Calculated properties

MnFe2Co4Pt2 [No. 156], (0001) in-plane biaxial strain of -1%
functional: PBEsol
net magnetic moment μ: 1.35 Bohr magnetons per atom

Co5CuAl4 [No. 123], under 10 GPa pressure
functional: PBEsol
net magnetic moment μ: 0.06 Bohr magnetons per atom

MnNbS4 [No. 10]
functional: rev-vdW-DF2
net magnetic moment μ: 0.36 Bohr magnetons per atom

Pu4BiAs3 [No. 221]
functional: HSE06
net magnetic moment μ: 2.50 Bohr magnetons per atom

SrCuCrS3 [P21/m], spins up-up-down-down
functional: PBEsol
net magnetic moment μ: 0.00 Bohr magnetons per atom

FePtPd2 [No. 156]
functional: r2SCAN
net magnetic moment μ: 0.98 Bohr magnetons per atom

CrSeBr [C2/m]
functional: HSE06
net magnetic moment μ: 1.00 Bohr magnetons per atom

zircon-type GdVO4
functional: PBEsol+U+SOC
net magnetic moment μ: 1.16 Bohr magnetons per atom

CrMnAs2 [Pmn21], +0.5% biaxial strain in the (100) plane
functional: PBEsol
net magnetic moment μ: 0.75 Bohr magnetons per atom

Dy2CuGa [No. 123], ε_[001] = -1.5%, uniaxial
functional: PBEsol
remark: not the ground state
net magnetic moment μ: 2.35 Bohr magnetons per atom

MoVTe4 [P-3m1]
functional: rev-vdW-DF2
net magnetic moment μ: 0.14 Bohr magnetons per atom

K2NiCl4 [No. 139]
functional: HSE06
net magnetic moment μ: 0.29 Bohr magnetons per atom